DFT results

| compound | case | functional | remark | result |
|---|---|---|---|---|
| amorphous In-Ga-Zn-O (In:Ga:Zn = 2:3:1) | O atom (bonded to 3 In and 1 Ga; 3.30 Å from the defect) at an O vacancy with one H 4.2 Å away (charge -1; as H on metal; the missing O was bonded to 2 In and 2 Ga; the metals nearest to the vacant site are In at 1.6 Å, Zn at 1.8 Å, Ga at 1.9 Å, Ga at 3.1 Å and Ga at 3.6 Å) | LAK on r2SCAN geometries | such values missed their lab check; a learned potential made the glass; it may ionize in a larger cell; metals trap two of the electrons, and in HSE06 such forms are almost never as stable as charge +1 | ¹⁷O quadrupolar coupling constant C_Q -1.74 MHz |
| amorphous In-Ga-Zn oxide (In:Ga:Zn = 1:3:2) | O atom (bonded to 1 In, 1 Ga and 2 Zn; 2.78 Å from the defect) at interstitial H (charge -1; as H on metal; nearest metals Ga at 1.6 Å, Zn at 2.3 Å, Zn at 2.4 Å, Ga at 2.7 Å and Zn at 3.1 Å) | LAK on r2SCAN geometries | such values missed their lab check; a learned potential made the glass; usually not the lowest form at this charge | ¹⁷O quadrupolar coupling constant C_Q -1.74 MHz |
| amorphous In-Ga-Zn-O (In:Ga:Zn = 1:4:1) | O atom (bonded to 2 In and 1 Ga at 1.89 to 2.12 Å), quenched structure 3, no defects | DFT-r2SCAN | such values missed their lab check; a learned potential made the glass | ¹⁷O quadrupolar coupling constant C_Q 4.58 MHz; EFG tensor asymmetry 0.17 |
| amorphous In-Zn oxide (In:Zn = 5:1) | O atom (bonded to 3 In and 1 Zn; to 4 In and 1 Zn without the defect; 3.62 Å from the defect) at an O vacancy holding one H (charge -1; as H on metal; the missing O was bonded to 4 In; nearest metals In at 1.9 Å, In at 2.0 Å, In at 2.3 Å, In at 2.9 Å and Zn at 3.7 Å) | HSE06 on r2SCAN geometries | such values missed their lab check; a learned potential made the glass; it may ionize in a larger cell; metals trap two of the electrons, and in HSE06 such forms are almost never as stable as charge +1 | ¹⁷O quadrupolar coupling constant C_Q -1.48 MHz |
| InGaZnO$_4$ (amorphous, quench rate = 3 K/ps) | O atom (bonded to 3 In and 1 Zn; 2.84 Å from the defect) at an O vacancy (charge +2; the missing O was bonded to 2 In and 2 Zn; nearest metals Zn at 2.1 Å, In at 2.2 Å, In at 2.3 Å, Zn at 2.5 Å and Ga at 2.7 Å) | HSE06 on r2SCAN geometries | such values missed their lab check; a learned potential made the glass; includes a lasting rearrangement of the glass | ¹⁷O quadrupolar coupling constant C_Q 1.73 MHz |
| amorphous In-Ga-Zn-O (In:Ga:Zn = 1:1:4) | O atom (bonded to 1 In and 2 Zn; to 2 In and 2 Zn without the defect; 2.76 Å from the defect) at interstitial H (charge +1; as a hydroxyl; nearest metals Zn at 2.4 Å, In at 2.5 Å, Zn at 2.5 Å, In at 2.6 Å and Zn at 2.7 Å) | HSE06 on r2SCAN geometries | such values missed their lab check; a learned potential made the glass; includes a lasting rearrangement of the glass | ¹⁷O quadrupolar coupling constant C_Q 2.68 MHz |
| amorphous oxide of In and Zn in the atomic ratio 1:2 | O atom (bonded to 4 Zn; 3.91 Å from the defect) at an O vacancy with one H 3.9 Å away (charge -1; as H on metal; the missing O was bonded to 1 In and 3 Zn; the metals nearest to the vacant site are In at 1.7 Å, Zn at 1.8 Å, In at 2.4 Å, In at 2.5 Å and Zn at 3.2 Å) | HSE06 on r2SCAN geometries | such values missed their lab check; a learned potential made the glass; it may ionize in a larger cell; metals trap two of the electrons, and in HSE06 such forms are almost never as stable as charge +1; includes a lasting rearrangement of the glass | ¹⁷O quadrupolar coupling constant C_Q -3.19 MHz |
| amorphous In-Ga-Zn-O (In:Ga:Zn = 4:1:1) | O atom (bonded to 3 In and 1 Zn; 2.86 Å from the defect) at an O vacancy (charge +2; the missing O was bonded to 2 In and 1 Zn; nearest metals In at 2.3 Å, Zn at 2.4 Å, In at 2.6 Å, Zn at 2.9 Å and In at 3.1 Å) | HSE06 on r2SCAN geometries | such values missed their lab check; a learned potential made the glass | ¹⁷O quadrupolar coupling constant C_Q -1.84 MHz |